{"compound": "Ce3ZnN", "space_group": "P4/mmm", "system": "on the lattice of La3ZnN", "method": "HSE06", "net moment [μB/atom]": 0.61}
{"compound": "monoclinic As3 P1 Rh4 V4", "space_group": "Pm, no. 6", "method": "r2SCAN+rVV10", "net moment [μB/atom]": 0.37}